Relaxed structures from a DFT study of these cases:
- (ethylcyclopentadienyl)(pyrrolyl)ruthenium adsorbed on a full inhibitor layer of aniline (bound by aniline → C6H6N* + ½ H2; 5.4 per nm²) on bare Cu(111)
- the reaction [C6H6N]* + Ru(EtCp)(NC4H4) → EtCp* + [C6H6N]Ru(NC4H4) (Ru(EtCp)(NC4H4) = (ethylcyclopentadienyl)(pyrrolyl)ruthenium) at a full inhibitor layer of aniline (bound by aniline → C6H6N* + ½ H2; 5.4 per nm²) on bare Cu(111)
- (ethylcyclopentadienyl)(pyrrolyl)ruthenium adsorbed on a full inhibitor layer of aniline (bound by aniline → C6H6N* + ½ H2; 5.4 per nm²), less one molecule per cell, on bare Cu(111)
- the reaction Ru(EtCp)(NC4H4) → C11H12NRu* + H* (by C-H scission; Ru(EtCp)(NC4H4) = (ethylcyclopentadienyl)(pyrrolyl)ruthenium) at a full inhibitor layer of aniline (bound by aniline → C6H6N* + ½ H2; 5.4 per nm²), less one molecule per cell, on bare Cu(111)
- the reaction Ru(EtCp)(NC4H4) → Ru(EtCp)* + NC4H4* (Ru(EtCp)(NC4H4) = (ethylcyclopentadienyl)(pyrrolyl)ruthenium) at a full inhibitor layer of aniline (bound by aniline → C6H6N* + ½ H2; 5.4 per nm²), less one molecule per cell, on bare Cu(111)
- the reaction [C6H5N]H* + Ru(EtCp)(NC4H4) → [C6H5N]Ru(NC4H4)* + EtCpH (Ru(EtCp)(NC4H4) = (ethylcyclopentadienyl)(pyrrolyl)ruthenium) at a full inhibitor layer of aniline (bound by aniline → C6H6N* + ½ H2; 5.4 per nm²), less one molecule per cell, on bare Cu(111)

They can include metastable forms and reference structures, such as a clean host or a free molecule. Learned potentials proposed many of the starting structures, and made any amorphous part.

A slab (C53Cu108H55N8Ru), relaxed in r2SCAN+rVV10 with the first 54 atoms held:
225
Lattice="13.0813 0 0 -6.5407 11.3288 0 0 0 30" pbc="T T F"
Cu 2.907 0 6
Cu 7.267 0 6
Cu 11.628 0 6
Cu 0.727 1.259 6
Cu 5.087 1.259 6
Cu 9.448 1.259 6
Cu -1.454 2.518 6
Cu 2.907 2.518 6
Cu 7.267 2.518 6
Cu 0.727 3.776 6
Cu 5.087 3.776 6
Cu 9.448 3.776 6
Cu -1.454 5.035 6
Cu 2.907 5.035 6
Cu 7.267 5.035 6
Cu -3.634 6.294 6
Cu 0.727 6.294 6
Cu 5.087 6.294 6
Cu -1.454 7.553 6
Cu 2.907 7.553 6
Cu 7.267 7.553 6
Cu -3.634 8.811 6
Cu 0.727 8.811 6
Cu 5.087 8.811 6
Cu -5.814 10.07 6
Cu -1.453 10.07 6
Cu 2.907 10.07 6
Cu 1.454 0 8.056
Cu 5.814 0 8.056
Cu 10.174 0 8.056
Cu -0.727 1.259 8.056
Cu 3.634 1.259 8.056
Cu 7.994 1.259 8.056
Cu 1.454 2.518 8.056
Cu 5.814 2.518 8.056
Cu 10.174 2.518 8.056
Cu -0.727 3.776 8.056
Cu 3.634 3.776 8.056
Cu 7.994 3.776 8.056
Cu -2.907 5.035 8.056
Cu 1.454 5.035 8.056
Cu 5.814 5.035 8.056
Cu -0.727 6.294 8.056
Cu 3.634 6.294 8.056
Cu 7.994 6.294 8.056
Cu -2.907 7.553 8.056
Cu 1.454 7.553 8.056
Cu 5.814 7.553 8.056
Cu -5.087 8.811 8.056
Cu -0.727 8.811 8.056
Cu 3.634 8.811 8.056
Cu -2.907 10.07 8.056
Cu 1.454 10.07 8.056
Cu 5.814 10.07 8.056
Cu 2.169 8.819 10.031
Cu 8.698 0.022 10.098
Cu 6.541 1.211 10.098
Cu 2.172 1.278 10.115
Cu -0.016 2.468 10.112
Cu 4.36 2.478 10.098
Cu 8.726 2.495 10.087
Cu 6.505 3.733 10.102
Cu 10.907 3.739 10.076
Cu 2.192 3.77 10.089
Cu 0.004 5.046 10.083
Cu 4.338 4.984 10.13
Cu 8.736 5.014 10.101
Cu -2.231 6.283 10.099
Cu 2.177 6.29 10.08
Cu 6.562 6.275 10.089
Cu 0.005 7.528 10.091
Cu 4.371 7.542 10.068
Cu 6.516 8.75 10.148
Cu -2.177 8.805 10.082
Cu -4.365 10.061 10.103
Cu 4.38 10.064 10.129
Cu -2.221 11.294 10.14
Cu 6.521 11.313 10.123
Cu 10.896 1.225 10.182
Cu -4.36 7.562 10.153
Cu -0.03 10.094 10.167
Cu 0.733 3.778 12.028
Cu 7.261 4.919 12.05
Cu 5.099 6.237 12.043
Cu 2.927 7.646 12.005
Cu 2.795 10.1 11.988
Cu 5.156 1.162 12.091
Cu 7.251 2.407 12.089
Cu -1.403 2.584 12.149
Cu 9.452 3.716 12.099
Cu -1.453 5.049 12.057
Cu -1.432 7.497 12.051
Cu -3.56 8.828 12.148
Cu 0.721 8.79 12.059
Cu 7.244 9.975 12.051
Cu 2.847 0.081 12.15
Cu 0.698 1.217 12.181
Cu 9.367 1.212 12.173
Cu 2.977 2.622 12.153
Cu 2.83 5.163 12.154
Cu 9.447 6.231 12.237
Cu 5.084 8.737 12.22
Cu -1.428 10.015 12.249
Cu 5.147 3.701 12.255
Cu 0.713 6.315 12.261
Cu 7.281 7.438 12.275
Cu 0.691 11.225 12.827
N 1.882 0.783 13.817
N 3.922 3.407 13.833
N -2.574 9.535 13.833
N 1.93 6.07 13.882
N 8.404 6.878 13.879
Cu 5.689 10.449 13.948
H 3.548 4.347 13.976
N 4.271 8.951 14.006
H 2.291 1.661 14.128
H 6.864 4.624 14.062
H 2.485 6.902 14.084
H -5.224 9.487 14.076
H 3.473 9.584 14.083
H -3.052 10.395 14.094
H -1.185 7.208 14.163
H -4.145 7.681 14.203
N 11.314 0.798 14.313
C 9.958 0.983 14.29
C 11.886 2.033 14.292
C 9.651 2.363 14.298
C 10.9 3.047 14.301
H 0.434 3.93 14.299
H 9.282 0.171 14.511
H -0.138 2.125 14.467
H 8.695 2.818 14.501
H -2.029 4.1 14.5
H 5.421 6.566 14.52
H 4.758 0.912 14.632
H 0.903 9.454 14.722
N 0.875 10.472 14.782
C 1.411 0.137 14.947
C -5.529 10.106 14.925
C 7.412 4.906 14.967
C 8.186 6.07 14.993
C -2.222 8.905 15.026
C 4.065 2.902 15.127
C 1.459 5.609 15.108
C -1.509 7.703 15.083
C 0.692 4.446 15.222
C 4.413 8.322 15.246
C 4.448 1.589 15.427
C 5.036 7.082 15.399
H 7.475 1.644 15.696
H 3.543 4.784 15.995
H 6.55 3.302 16.053
C 7.237 4.135 16.106
H 6.999 8.39 16.09
C 7.207 9.45 16.118
C 0.87 10.845 16.053
C 1.371 0.807 16.185
H 1.683 1.843 16.228
C 3.769 3.752 16.205
C 8.736 6.441 16.231
H 2.372 7.187 16.236
C -2.648 9.451 16.248
H -3.266 10.335 16.228
H -0.782 6.122 16.299
C 1.775 6.288 16.299
C -1.249 7.091 16.296
H -3.806 7.371 16.298
H 3.458 9.934 16.286
C 3.926 8.963 16.393
C 7.381 0.892 16.464
H -0.33 3.083 16.521
C 0.274 3.979 16.462
H 11.455 0.512 16.651
C 4.413 1.154 16.744
C 5.191 6.537 16.664
H 5.691 5.59 16.77
H 4.715 0.144 16.961
H 1.359 8.938 16.992
H 10.145 2.846 17.056
C 1.075 9.965 17.182
C 1.012 0.146 17.346
C 7.841 4.488 17.309
C 7.198 10.125 17.325
C 8.584 5.66 17.36
C 3.75 3.311 17.514
C 1.384 5.806 17.534
C -1.611 7.682 17.502
C -2.321 8.874 17.465
C 10.977 0.825 17.564
C 0.625 4.644 17.632
C 4.029 8.378 17.644
C 6.927 1.27 17.751
C 4.042 1.984 17.793
C 10.305 2.064 17.783
C 4.685 7.166 17.794
H 6.679 2.298 17.956
Ru 8.864 0.462 18.051
H 7.692 3.902 18.205
H 6.953 9.595 18.237
H 1.023 0.695 18.282
H 3.495 4.011 18.302
H 9.041 5.986 18.289
H 1.671 6.354 18.426
H -1.377 7.191 18.44
H -2.663 9.349 18.38
H 3.577 8.873 18.496
C 0.7 10.319 18.492
H 0.304 4.262 18.594
C 10.927 0.086 18.784
C 6.826 0.309 18.783
H 4.019 1.603 18.808
H 4.789 6.701 18.768
H 4.833 10.448 18.936
C 9.84 2.075 19.132
H 0.73 9.567 19.271
H 9.283 2.872 19.603
H 6.52 0.596 19.781
C 10.227 0.849 19.763
H 2.561 9.875 20.875
C 9.998 0.489 21.196
H 4.298 9.813 21.172
H 9.087 0.983 21.544
C 3.373 10.319 21.454
H 10.818 0.914 21.79
H 3.193 10.115 22.511

A slab (C53Cu108H55N8Ru), relaxed in r2SCAN+rVV10 with the first 54 atoms held:
225
Lattice="13.0813 0 0 -6.5407 11.3288 0 0 0 30" pbc="T T F"
Cu 2.907 0 6
Cu 7.267 0 6
Cu 11.628 0 6
Cu 0.727 1.259 6
Cu 5.087 1.259 6
Cu 9.448 1.259 6
Cu -1.454 2.518 6
Cu 2.907 2.518 6
Cu 7.267 2.518 6
Cu 0.727 3.776 6
Cu 5.087 3.776 6
Cu 9.448 3.776 6
Cu -1.454 5.035 6
Cu 2.907 5.035 6
Cu 7.267 5.035 6
Cu -3.634 6.294 6
Cu 0.727 6.294 6
Cu 5.087 6.294 6
Cu -1.454 7.553 6
Cu 2.907 7.553 6
Cu 7.267 7.553 6
Cu -3.634 8.811 6
Cu 0.727 8.811 6
Cu 5.087 8.811 6
Cu -5.814 10.07 6
Cu -1.453 10.07 6
Cu 2.907 10.07 6
Cu 1.454 0 8.056
Cu 5.814 0 8.056
Cu 10.174 0 8.056
Cu -0.727 1.259 8.056
Cu 3.634 1.259 8.056
Cu 7.994 1.259 8.056
Cu 1.454 2.518 8.056
Cu 5.814 2.518 8.056
Cu 10.174 2.518 8.056
Cu -0.727 3.776 8.056
Cu 3.634 3.776 8.056
Cu 7.994 3.776 8.056
Cu -2.907 5.035 8.056
Cu 1.454 5.035 8.056
Cu 5.814 5.035 8.056
Cu -0.727 6.294 8.056
Cu 3.634 6.294 8.056
Cu 7.994 6.294 8.056
Cu -2.907 7.553 8.056
Cu 1.454 7.553 8.056
Cu 5.814 7.553 8.056
Cu -5.087 8.811 8.056
Cu -0.727 8.811 8.056
Cu 3.634 8.811 8.056
Cu -2.907 10.07 8.056
Cu 1.454 10.07 8.056
Cu 5.814 10.07 8.056
Cu 6.549 1.234 10.057
Cu 2.171 1.273 10.129
Cu -0.017 2.462 10.117
Cu 4.362 2.503 10.083
Cu 8.746 2.487 10.093
Cu 10.9 3.735 10.086
Cu 2.18 3.752 10.051
Cu 6.523 3.756 10.101
Cu -0.004 5.049 10.089
Cu 4.379 5.013 10.06
Cu 8.743 5.018 10.125
Cu -2.237 6.283 10.106
Cu 2.16 6.312 10.064
Cu 6.566 6.302 10.09
Cu -0.012 7.537 10.071
Cu 4.332 7.553 10.12
Cu -2.195 8.808 10.093
Cu 2.19 8.802 10.116
Cu 6.523 8.77 10.131
Cu -4.368 10.069 10.111
Cu -0.054 10.062 10.092
Cu 4.37 10.073 10.122
Cu -2.226 11.304 10.14
Cu 2.208 11.286 10.125
Cu 6.519 11.322 10.137
Cu 10.902 1.223 10.183
Cu -4.36 7.57 10.169
Cu 0.738 3.783 12.028
Cu 2.891 5.059 11.962
Cu 5.104 6.26 12.049
Cu 0.671 8.824 12.041
Cu 5.131 1.216 12.052
Cu 7.259 2.475 12.061
Cu 3.008 2.615 12.148
Cu -1.479 5.039 12.062
Cu 7.264 4.978 12.066
Cu -1.466 7.506 12.05
Cu 7.268 10.017 12.062
Cu 0.719 11.278 12.092
Cu 2.834 0.104 12.186
Cu 9.378 1.195 12.159
Cu 0.707 1.257 12.222
Cu -1.411 2.552 12.151
Cu 9.454 3.738 12.158
Cu 5.141 3.781 12.222
Cu 0.68 6.292 12.19
Cu 2.887 7.443 12.216
Cu 5.109 8.771 12.152
Cu -3.563 8.887 12.182
Cu 2.872 9.958 12.221
Cu 9.413 6.282 12.291
Cu 7.26 7.507 12.28
Cu -1.427 10.06 12.276
N 4.254 9.587 13.696
N 3.989 3.494 13.839
H 4.507 10.574 13.806
N 1.77 0.941 13.904
N 1.555 6.89 13.862
N 8.369 7.079 13.91
N -2.592 9.578 13.867
H 2.318 1.783 14.086
H 0.784 4.326 14.123
H 3.466 4.334 14.081
H 1.514 7.873 14.132
H 5.503 1.279 14.184
H 7.162 4.689 14.241
H -1.61 7.052 14.171
H -4.258 7.955 14.157
H -3.015 10.46 14.154
H 5.202 7.177 14.336
N 11.048 1.113 14.434
C 9.678 1.208 14.378
C 11.518 2.401 14.377
C 9.264 2.556 14.389
C 10.45 3.334 14.398
H 6.844 10.045 14.416
H 9.045 0.343 14.524
H 8.25 2.894 14.521
H -0.519 2.594 14.565
H 10.531 4.403 14.554
C 4.477 2.984 15.038
C 1.485 6.144 15.037
C -2.157 8.955 15.046
C 4.245 8.996 14.966
C 1.473 0.405 15.145
C 5.228 1.802 15.104
C 1.062 4.804 15.065
C 8.088 6.429 15.111
C -1.677 7.64 15.09
C 7.493 5.165 15.169
C 4.799 7.725 15.188
C -5.904 10.594 15.302
H 3.209 10.611 15.982
Cu 12.006 0.121 16.092
C 3.77 9.692 16.103
H 2.649 1.844 16.216
C 4.186 3.64 16.25
H 3.64 4.576 16.223
H 6.176 0.339 16.331
C 2.031 0.964 16.31
C 5.615 1.267 16.323
H 0.575 3.089 16.258
C 0.922 4.115 16.26
H -1.005 6.013 16.303
C 1.765 6.748 16.273
C -1.342 7.043 16.295
C 8.429 7.035 16.336
H 2.06 7.789 16.285
H -4.205 8.021 16.332
C -2.262 9.646 16.263
H -2.653 10.655 16.256
H 6.897 3.509 16.378
C 7.323 4.503 16.375
C 4.919 7.196 16.463
H 5.388 6.227 16.589
C 7.005 10.03 16.589
H 10.357 1.851 16.696
H 6.492 9.082 16.674
N 11.108 1.431 17.242
C 3.901 9.154 17.386
C 5.25 1.883 17.518
C 4.546 3.084 17.466
C 1.227 4.727 17.472
C 1.65 6.051 17.463
C 8.217 6.391 17.542
C -1.435 7.747 17.492
C -1.897 9.057 17.463
C 1.866 0.387 17.563
C 7.674 5.109 17.577
C 4.493 7.917 17.577
C -5.439 10.571 17.716
H 9.842 3.71 17.91
C 11.423 2.235 18.232
H 3.54 9.728 18.23
H 0.879 11.326 18.269
H 2.365 0.842 18.413
H 4.271 3.6 18.38
H 1.141 4.173 18.396
H 1.885 6.56 18.392
H -1.142 7.277 18.423
H -1.993 9.632 18.38
H 9.114 0.438 18.517
H 5.504 1.433 18.468
C 10.713 3.463 18.511
H 7.507 4.596 18.518
H 8.49 6.903 18.461
H 4.616 7.505 18.573
H -5.555 10.084 18.678
C 8.175 0.209 19.026
H -0.34 0.859 19.272
C -0.737 1.866 19.281
H 7.538 2.251 19.296
C -1.877 4.429 19.413
H -2.382 5.384 19.492
H 1.772 10.625 19.61
C 7.748 1.371 19.911
C -0.224 2.816 20.195
C -0.783 4.12 20.259
H 6.805 1.129 20.419
Ru 10.726 2.653 20.599
H 0.553 2.528 20.891
C 8.753 1.738 20.953
H -0.423 4.84 20.982
H 3.442 11.22 21.196
H 8.213 3.86 21.422
C 9.766 0.902 21.506
C 8.847 3.008 21.618
C 10.477 1.636 22.507
C 9.902 2.942 22.581
H 11.298 1.266 23.102
H 10.207 3.735 23.247

A slab (C53Cu108H55N8Ru), relaxed in r2SCAN+rVV10 with the first 54 atoms held:
225
Lattice="13.0813 0 0 -6.5407 11.3288 0 0 0 30" pbc="T T F"
Cu 2.907 0 6
Cu 7.267 0 6
Cu 11.628 0 6
Cu 0.727 1.259 6
Cu 5.087 1.259 6
Cu 9.448 1.259 6
Cu -1.454 2.518 6
Cu 2.907 2.518 6
Cu 7.267 2.518 6
Cu 0.727 3.776 6
Cu 5.087 3.776 6
Cu 9.448 3.776 6
Cu -1.454 5.035 6
Cu 2.907 5.035 6
Cu 7.267 5.035 6
Cu -3.634 6.294 6
Cu 0.727 6.294 6
Cu 5.087 6.294 6
Cu -1.454 7.553 6
Cu 2.907 7.553 6
Cu 7.267 7.553 6
Cu -3.634 8.811 6
Cu 0.727 8.811 6
Cu 5.087 8.811 6
Cu -5.814 10.07 6
Cu -1.453 10.07 6
Cu 2.907 10.07 6
Cu 1.454 0 8.056
Cu 5.814 0 8.056
Cu 10.174 0 8.056
Cu -0.727 1.259 8.056
Cu 3.634 1.259 8.056
Cu 7.994 1.259 8.056
Cu 1.454 2.518 8.056
Cu 5.814 2.518 8.056
Cu 10.174 2.518 8.056
Cu -0.727 3.776 8.056
Cu 3.634 3.776 8.056
Cu 7.994 3.776 8.056
Cu -2.907 5.035 8.056
Cu 1.454 5.035 8.056
Cu 5.814 5.035 8.056
Cu -0.727 6.294 8.056
Cu 3.634 6.294 8.056
Cu 7.994 6.294 8.056
Cu -2.907 7.553 8.056
Cu 1.454 7.553 8.056
Cu 5.814 7.553 8.056
Cu -5.087 8.811 8.056
Cu -0.727 8.811 8.056
Cu 3.634 8.811 8.056
Cu -2.907 10.07 8.056
Cu 1.454 10.07 8.056
Cu 5.814 10.07 8.056
Cu 8.69 0.041 10.108
Cu 6.538 1.216 10.11
Cu 10.877 1.238 10.084
Cu 2.177 1.279 10.145
Cu -0.015 2.474 10.133
Cu 4.354 2.496 10.091
Cu 8.714 2.516 10.085
Cu 10.905 3.728 10.098
Cu 2.187 3.779 10.1
Cu 6.496 3.751 10.1
Cu 0.001 5.042 10.084
Cu 4.325 5 10.138
Cu 8.741 5.002 10.128
Cu -2.232 6.273 10.106
Cu 2.183 6.318 10.119
Cu 6.556 6.277 10.089
Cu 0.004 7.529 10.096
Cu 4.363 7.536 10.078
Cu -2.183 8.8 10.084
Cu 2.184 8.811 10.051
Cu 4.383 10.043 10.07
Cu -4.343 10.059 10.108
Cu -0.033 10.065 10.129
Cu -6.508 11.314 10.071
Cu -2.213 11.299 10.142
Cu -4.359 7.553 10.156
Cu 6.528 8.747 10.16
Cu 0.717 3.769 12.047
Cu -1.439 7.484 12.048
Cu 0.771 8.771 12.041
Cu 2.897 10.182 11.98
Cu 5.121 11.279 12.039
Cu 5.107 1.21 12.082
Cu 7.255 2.462 12.083
Cu 7.256 4.934 12.061
Cu -1.461 4.998 12.058
Cu 5.11 6.248 12.054
Cu 3 7.662 12.118
Cu 7.288 9.987 12.053
Cu 2.857 0.064 12.187
Cu 9.445 1.298 12.232
Cu 2.954 2.61 12.164
Cu 5.111 3.738 12.25
Cu 9.449 3.701 12.188
Cu 2.829 5.167 12.174
Cu 0.682 6.294 12.234
Cu -3.58 8.799 12.168
Cu 5.132 8.807 12.236
Cu -1.472 10.016 12.229
Cu 0.748 1.241 12.3
Cu -1.416 2.486 12.25
Cu 9.415 6.233 12.253
Cu 7.257 7.451 12.285
Cu 0.713 11.304 12.298
H 12.358 1.072 13.019
C 10.452 2.624 13.825
N 3.921 3.358 13.829
N 1.831 5.984 13.838
N 3.808 8.645 13.755
N -2.614 9.41 13.837
N 1.928 0.747 13.886
N 8.313 6.843 13.897
H 3.263 9.499 13.903
H 3.468 4.247 14.041
H 6.966 4.462 14.024
H 0.165 9.4 14.018
N 0.674 10.285 13.958
H -1.489 6.924 14.069
H 2.3 6.858 14.071
H 7.129 9.711 14.054
H -3.058 10.276 14.14
H 2.413 1.585 14.191
H 0.522 3.643 14.227
H -4.314 7.69 14.231
H 10.274 4.844 14.293
H 5.062 0.93 14.382
H 5.005 6.332 14.471
H 10.696 0.528 14.637
C 10.332 3.817 14.632
H 7.925 1.389 14.812
C 10.545 1.586 14.806
C 1.492 0.092 15.04
C 7.341 4.851 14.977
C 8.013 6.075 15.029
C -1.683 7.447 15.012
C 4.166 8.235 15.046
C -2.256 8.725 15.006
C -5.689 10.177 15.01
C 4.215 2.797 15.08
C 0.784 4.188 15.137
C 1.426 5.427 15.053
C 4.787 1.533 15.25
C 4.757 6.995 15.301
C 0.967 10.659 15.251
C 7.866 0.632 15.587
H 6.606 3.148 16.02
C 10.355 3.443 15.95
H 3.447 10.046 15.957
N 10.478 2.078 16.061
C 7.127 4.09 16.112
H 3.464 4.513 16.126
H 6.657 8.501 16.105
H 0.541 8.698 16.056
C 3.883 9.069 16.139
C 3.9 3.531 16.235
H -1.006 5.783 16.159
C -1.401 6.788 16.199
H 2.178 7.082 16.213
C 7.116 9.477 16.171
C 1.76 0.645 16.306
C 1.698 6.111 16.252
C 8.423 6.52 16.297
C -2.525 9.31 16.254
C 0.832 9.713 16.306
H -3.007 10.276 16.282
H 2.23 1.618 16.367
H -0.049 2.681 16.383
C 0.46 3.637 16.366
H -4.154 7.472 16.38
C 5.015 1.036 16.526
H 5.449 0.055 16.637
C 5.014 6.599 16.604
H 10.286 4.073 16.82
H 5.466 5.636 16.778
C 8.024 0.996 16.933
H 8.059 2.059 17.176
C 7.549 4.54 17.36
C 8.189 5.772 17.439
C -1.635 7.401 17.426
C -2.204 8.67 17.439
C 4.114 8.652 17.438
C -5.624 10.003 17.411
C 4.143 3.036 17.503
C 0.787 4.299 17.547
C 1.398 5.546 17.478
C -5.053 11.269 17.468
C 1.004 10.062 17.62
C 4.702 1.774 17.661
C 4.683 7.409 17.683
Ru 10.105 1.186 17.936
C 7.854 0.064 17.968
H 7.351 3.952 18.25
H -1.393 6.885 18.347
H 3.837 9.309 18.252
H 7.288 9.419 18.309
H 1.757 0.382 18.422
H -0.243 1.918 18.375
H 3.889 3.648 18.362
H 1.648 6.088 18.384
H 8.517 6.168 18.395
H -2.421 9.169 18.378
H 0.848 9.316 18.391
H 0.576 3.854 18.511
H -1.679 4.36 18.547
H 4.893 1.362 18.646
H 4.875 7.072 18.696
H 5.577 10.723 18.84
C 11.949 1.618 18.904
H 7.723 0.393 18.989
C 11.564 0.264 19.154
H 9.831 4.296 19.329
C 10.906 2.473 19.392
C -2.212 3.963 19.413
C 10.329 0.266 19.885
C 9.908 1.614 20.002
H 3.244 10.722 20.211
H 8.99 1.965 20.452
C -1.585 4.517 20.695
H -1.634 5.608 20.705
H -0.536 4.223 20.774
H -2.102 4.145 21.581

A slab (C53Cu108H55N8Ru), relaxed in r2SCAN+rVV10 with the first 54 atoms held:
225
Lattice="13.0813 0 0 -6.5407 11.3288 0 0 0 30" pbc="T T F"
Cu 2.907 0 6
Cu 7.267 0 6
Cu 11.628 0 6
Cu 0.727 1.259 6
Cu 5.087 1.259 6
Cu 9.448 1.259 6
Cu -1.454 2.518 6
Cu 2.907 2.518 6
Cu 7.267 2.518 6
Cu 0.727 3.776 6
Cu 5.087 3.776 6
Cu 9.448 3.776 6
Cu -1.454 5.035 6
Cu 2.907 5.035 6
Cu 7.267 5.035 6
Cu -3.634 6.294 6
Cu 0.727 6.294 6
Cu 5.087 6.294 6
Cu -1.454 7.553 6
Cu 2.907 7.553 6
Cu 7.267 7.553 6
Cu -3.634 8.811 6
Cu 0.727 8.811 6
Cu 5.087 8.811 6
Cu -5.814 10.07 6
Cu -1.453 10.07 6
Cu 2.907 10.07 6
Cu 1.454 0 8.056
Cu 5.814 0 8.056
Cu 10.174 0 8.056
Cu -0.727 1.259 8.056
Cu 3.634 1.259 8.056
Cu 7.994 1.259 8.056
Cu 1.454 2.518 8.056
Cu 5.814 2.518 8.056
Cu 10.174 2.518 8.056
Cu -0.727 3.776 8.056
Cu 3.634 3.776 8.056
Cu 7.994 3.776 8.056
Cu -2.907 5.035 8.056
Cu 1.454 5.035 8.056
Cu 5.814 5.035 8.056
Cu -0.727 6.294 8.056
Cu 3.634 6.294 8.056
Cu 7.994 6.294 8.056
Cu -2.907 7.553 8.056
Cu 1.454 7.553 8.056
Cu 5.814 7.553 8.056
Cu -5.087 8.811 8.056
Cu -0.727 8.811 8.056
Cu 3.634 8.811 8.056
Cu -2.907 10.07 8.056
Cu 1.454 10.07 8.056
Cu 5.814 10.07 8.056
Cu 0.027 0.001 10.075
Cu 8.694 0.035 10.11
Cu 6.535 1.21 10.1
Cu 10.889 1.232 10.089
Cu -0.002 2.47 10.135
Cu 4.35 2.495 10.088
Cu 8.721 2.503 10.078
Cu 6.491 3.749 10.095
Cu 10.916 3.738 10.074
Cu 2.187 3.775 10.108
Cu 0.011 5.047 10.086
Cu 4.322 4.999 10.136
Cu 8.726 5.02 10.089
Cu -2.227 6.278 10.102
Cu 2.189 6.314 10.126
Cu 6.547 6.278 10.087
Cu 0.027 7.547 10.142
Cu 4.365 7.554 10.093
Cu -2.185 8.79 10.074
Cu 2.172 8.805 10.08
Cu 4.373 10.047 10.057
Cu -4.356 10.052 10.123
Cu -0.027 10.05 10.139
Cu -2.218 11.298 10.131
Cu 2.179 1.271 10.15
Cu 8.717 7.551 10.161
Cu 6.532 8.74 10.15
Cu 7.245 4.935 12.046
Cu -1.442 7.486 12.05
Cu 2.916 10.164 11.984
Cu 11.656 0.001 12.064
Cu 5.101 1.212 12.069
Cu 7.282 2.455 12.065
Cu 9.436 3.747 12.066
Cu 0.704 3.75 12.063
Cu -1.461 4.996 12.05
Cu 5.103 6.254 12.051
Cu 3.006 7.642 12.131
Cu 7.265 10 12.079
Cu 2.85 0.05 12.207
Cu -1.406 2.469 12.166
Cu 2.963 2.597 12.172
Cu 5.116 3.736 12.248
Cu 2.827 5.141 12.184
Cu 9.431 6.219 12.247
Cu 0.687 6.287 12.248
Cu -3.608 8.783 12.176
Cu 0.795 8.805 12.182
Cu -1.522 10.016 12.164
Cu 7.251 -0.001 12.263
Cu 0.745 1.237 12.293
Cu 9.498 1.283 12.261
Cu 7.266 7.428 12.297
Cu 5.115 8.804 12.301
H 5.848 10.172 12.996
C 10.698 1.951 13.811
N 3.943 3.308 13.834
N 3.714 8.515 13.827
N -2.581 9.335 13.841
N 0.607 10.139 13.833
N 1.878 0.696 13.905
N 1.827 5.905 13.853
N 8.335 6.736 13.902
H 7.087 4.296 13.972
H -1.558 6.798 14.017
H 3.198 9.377 14.008
H -0.253 9.603 13.973
H 10.124 4.136 14.149
H 3.488 4.188 14.079
H 2.29 6.783 14.084
H 2.321 1.565 14.194
H 0.53 3.549 14.238
H 7.367 9.529 14.165
H -3.007 10.202 14.167
H 5.112 0.876 14.271
H -4.305 7.581 14.258
H 5.041 6.23 14.395
C 10.362 3.152 14.545
H 4.717 11.297 14.745
C 10.963 1.004 14.844
H 8.176 1.123 14.779
C 7.461 4.669 14.932
C 8.093 5.914 15.012
C -1.703 7.317 14.97
C -2.234 8.613 14.996
C 1.562 0.01 15.087
C 4.28 2.714 15.058
C 0.811 4.084 15.148
C 1.455 5.323 15.066
C 4.198 8.102 15.07
C -5.517 10.047 15.1
C 1.056 10.413 15.134
C 4.868 1.45 15.168
C 4.836 6.87 15.256
C 8.065 0.335 15.518
H 0.539 8.442 15.835
H 6.791 2.909 15.93
C 10.442 2.869 15.881
C 7.28 3.867 16.046
N 10.795 1.552 16.068
H -1.038 5.615 16.073
C -1.405 6.631 16.137
C 0.887 9.425 16.134
H 3.518 9.874 16.08
C 3.998 3.407 16.246
H 3.54 4.384 16.186
H 2.25 6.95 16.237
H 6.887 8.378 16.239
C 3.986 8.904 16.206
C 1.848 0.591 16.335
C 1.755 5.988 16.27
C 8.509 6.328 16.289
C -2.456 9.184 16.259
C 7.312 9.372 16.281
H -2.905 10.166 16.317
C 5.155 0.915 16.416
H 2.279 1.583 16.369
H -0.003 2.564 16.397
C 0.501 3.521 16.377
H -4.093 7.29 16.397
C 5.176 6.438 16.528
H -0.941 11.263 16.481
H 5.651 5.478 16.646
H 10.254 3.527 16.714
C 8.233 0.631 16.88
H 8.322 1.684 17.163
C 7.694 4.296 17.302
C 8.307 5.54 17.409
C -1.592 7.231 17.378
C -2.126 8.513 17.426
C 4.3 2.875 17.487
C 1.458 5.417 17.494
C 4.302 8.451 17.475
C 1.085 9.701 17.466
C -5.443 9.945 17.503
C -4.905 11.227 17.517
C 4.881 1.616 17.585
C 0.837 4.174 17.561
C 4.895 7.207 17.651
C 1.45 10.996 17.871
Ru 10.312 0.79 17.967
H 7.515 3.678 18.176
H 0.896 8.928 18.202
H -1.342 6.692 18.285
H 4.07 9.082 18.324
H 4.072 3.455 18.375
H 1.724 5.949 18.402
H 8.637 5.916 18.373
H -2.308 9.001 18.378
H 7.506 9.378 18.418
H 1.923 0.365 18.454
H 5.114 1.178 18.548
H -0.123 1.683 18.52
H 0.627 3.724 18.523
H -1.699 4.043 18.458
H 5.15 6.842 18.639
H 1.353 11.281 18.908
C 12.058 1.36 19.018
H 5.793 10.474 19.093
H 9.8 3.956 19.212
C 11.724 0.003 19.322
C 10.848 3.67 19.335
C 10.945 2.185 19.398
C 9.955 1.31 19.996
C 3.901 11.31 19.971
H 3.379 10.428 20.311
H 8.994 1.637 20.371
H -1.756 5.406 20.545
C -1.66 4.32 20.597
H -0.602 4.078 20.713
H -2.181 3.974 21.491
